monoclinic Ni2GaS3 (space group Cc), point defect Ga_Ni^× (site 2 of 2), relative to the pure elements, supercell of 36 atoms by rMS-RPBEl (remark: doubtful: it includes the strain energy of another functional's geometry) → formation energy -0.54 eV
monoclinic CaMg8Al4 (space group C2/m), point defect Ca_Mg^× (14-fold site), relative to the pure elements, supercell of 26 atoms by DFT-PBEsol → formation energy -0.08 eV
GaAlS3, point defect V_S^× (next to 3 Al and 1 Ga) in a sheet, relative to the pure elements, supercell of 20 atoms by r²SCAN+D3(BJ) (remark: doubtful: it includes the strain energy of another functional's geometry) → formation energy 2.94 eV
rhombohedral Sc2Fe3Ir (space group R-3m), point defect V_Fe^×, relative to the pure elements, supercell of 24 atoms by PET-OMat-S (machine-learned potential) → formation energy 2.20 eV
Y3As2Bi (space group P-3m1), neutral Bi-on-As antisite, 24-atom cell, from the pure elements by SevenNet-l3i5 (machine-learned potential) → formation energy 1.69 eV
trigonal Ga3PSb2 (space group P3m1), point defect V_Ga^× (next to 4 Sb), relative to the pure elements, supercell of 24 atoms by PET-OMat-S (machine-learned potential) → formation energy 1.71 eV
monoclinic RhAu2Bi4 (space group C2/m), point defect V_Bi^× (site 1 of 3), relative to the pure elements, supercell of 28 atoms by hybrid DFT (HSE06) (remark: doubtful: it includes the strain energy of another functional's geometry) → formation energy 1.66 eV
monoclinic K2CaSnO4 (space group P2/m), point defect V_Sn^×, relative to the pure elements, supercell of 32 atoms by hybrid DFT (HSE06) (remark: doubtful: it includes the strain energy of another functional's geometry) → formation energy 10.53 eV
FePtCu2 (space group P4mm), neutral Pt vacancy, 32-atom cell, from the pure elements by SevenNet-l3i5 (machine-learned potential) (remark: doubtful: it relaxed to a cell whose proportions differ from the given one's by over 8%) → formation energy 1.65 eV
tetragonal Cs2TcBr4I2 (space group I4/mmm), point defect V_Tc^×, relative to the pure elements, supercell of 36 atoms by DFT-PBEsol (remark: doubtful: a missing or small moment may come from starting with too little spin, or none) → formation energy 2.45 eV
HfNbSn2S8, neutral S vacancy (site 5 of 8) in a sheet, 36-atom cell, from the pure elements by r²SCAN+D3(BJ)-ATM → formation energy 2.42 eV
Ta2MoS5Se, point defect V_Ta^× in a sheet, relative to the pure elements, supercell of 36 atoms by MACE-MPA-0 (machine-learned potential) → formation energy 5.04 eV
rhombohedral MgPb3S3Se (space group R3m), point defect Mg_Pb^× (site 1 of 3), relative to the pure elements, supercell of 32 atoms by DFT (LDA) (remark: doubtful: it includes the strain energy of another functional's geometry) → formation energy -1.09 eV
monoclinic La3GeN (space group C2/m), point defect H_i^×, relative to the pure elements, supercell of 30 atoms by DFT-PBEsol → formation energy -0.30 eV
hexagonal PtAu15 (space group P-6m2), point defect V_Au^× (site 3 of 5), supercell size: 32 atoms, chemical potential limit: Au-rich by hybrid DFT (HSE06) (remark: doubtful: it includes the strain energy of another functional's geometry) → formation energy 0.70 eV
orthorhombic Ga5AlN6 (space group Pmm2), point defect F_i^×, relative to the pure elements, supercell of 48 atoms by DFT-PBEsol → formation energy 0.95 eV
monoclinic RbEuS2O8 (space group C2/c), point defect V_O^× (site 2 of 4), relative to the pure elements, supercell of 48 atoms by SevenNet-0 (machine-learned potential) → formation energy 2.18 eV
orthorhombic Y3Zn2Al3 (space group Cmcm), point defect V_Y^× (next to 5 Al, 6 Y and 4 Zn), relative to the pure elements, supercell of 48 atoms by DFT-PBEsol → formation energy 2.75 eV
orthorhombic SnSi5C3Ge3 (space group Pmm2), point defect V_C^× (site 3 of 3), relative to the pure elements, supercell of 48 atoms by DFT-PBEsol → formation energy 0.46 eV
rhombohedral MgIn2HfO6 (space group R3), point defect In_Hf^×, relative to the pure elements, supercell of 40 atoms by DFT (r2SCAN) (remark: doubtful) → formation energy 7.87 eV
GaAl5As3Sb3 (space group Pm), neutral As-on-Al antisite (site 3 of 5), 48-atom cell, from the pure elements by PET-OMat-S (machine-learned potential) → formation energy 1.66 eV
orthorhombic CsRbAuP (space group Ama2), point defect Cs_Rb^×, relative to the pure elements, supercell of 32 atoms by DFT-PBEsol → formation energy -0.06 eV
orthorhombic Li2SrAsH (space group Cmcm), point defect Li_i^×, relative to the pure elements, supercell of 40 atoms by r²SCAN+rVV10 (remark: doubtful: it includes the strain energy of another functional's geometry) → formation energy 1.92 eV
Sr3GeSe4 (space group Pmn21), neutral Sr vacancy (site 1 of 2), 32-atom cell, from the pure elements by DFT-PBEsol → formation energy 4.71 eV